DFT results

- α-oxygen, at 6 GPa: HSE06+D3 magnetic moment 1.00 μB/atom
- Ni5Ti (Cmmm): r²SCAN formation energy -0.26 eV/atom
- InYTe2 (R-3m): WC formation energy -0.96 eV/atom
- hexagonal dilithium peroxide (P6_3/mmc), +1% biaxial strain in the (11-20) plane: r²SCAN strain normal to the (11-20) plane -0.397 %
- PtSrP (P-6m2): r²SCAN volume 22.0 Å³/atom
- ordered AlP0.25As0.75 (Pmm2), -3% uniaxial strain along [001]: SOGGA11-X calculated smallest direct gap 3.613 eV
- ordered GaP0.4As0.4Sb0.2 (I-4m2): r²SCAN bulk modulus 74 GPa
- CuCdAu2Sc2 (I4/mmm): r²SCAN density of states within about 0.4 eV of the Fermi level 0.298 states/eV per atom
- ZrFe4Au (F-43m): MACE-MPA-0 (machine-learned potential) (remark: without LO-TO splitting) highest zone-center phonon 220 cm-1
- GaCu2ScO4 (P-3m1): r²SCAN (remark: doubtful) hole mass (harmonic mean over directions) 2.367 m_e
- methane (CH4) (C2/c), at 6 GPa: rVV10 volume 6.0 Å³/atom
- Ni2ScGe2 (I4/mmm): SevenNet-0 (machine-learned potential) formation energy -0.62 eV/atom